Simulation summary

amorphous Si3N4 film surface with NH2 and NH site densities of 4.3 and 4.3 nm⁻², respectively, reaction N-H* + Ru(EtCp)2 → N-Ru(EtCp)* + EtCpH (Ru(EtCp)2 = bis(ethylcyclopentadienyl)ruthenium) at a full inhibitor layer of butylamine (bound by BuNH2 → C4H11N*; 1.7 per nm²), in-plane cell area 1.16 nm², pressure of the gas 10 Pa | transition-state theory on optB88-vdW//r²SCAN+rVV10 (remark: not checked against measurements; an unconfirmed saddle; its edge-sharing tetrahedra may be unusually reactive; one patch of a glass that a learned potential made; the slab has a lower form; with estimated vibrations) | log10 of the net rate per site in s⁻¹, ignoring competing reactions (150 °C) -15.7 | log10 of the net rate per site in s⁻¹, ignoring competing reactions (250 °C) -11.6 | log10 of the net rate per site in s⁻¹, ignoring competing reactions (350 °C) -9.8
amorphous Al2O3 with 7.2 OH per nm², reaction [C5H7O2]* + MoOCl4 → Cl* + [C5H7O2]MoOCl3* at a full inhibitor layer of acetylacetone (enol) (bound by Hacac + OH* → C5H7O2* + H2O; 3.6 per nm²), 1.11 nm² cell, gas at 10 Pa | transition-state theory on optB88-vdW//r²SCAN+rVV10 (remark: not checked against measurements; a higher saddle may lie on the way; a product has no bond to the surface, and might desorb; an unconfirmed saddle; one patch of a glass that a learned potential made; the adsorbed precursor is ionized, so this holds only at about one per cell; the slab has a lower form; with estimated vibrations) | log10 of the net rate per site in s⁻¹, ignoring competing reactions (250 °C) -21.4 | log10 of the net rate per site in s⁻¹, ignoring competing reactions (400 °C) -16.7 | log10 of the net rate per site in s⁻¹, ignoring competing reactions (550 °C) -13.7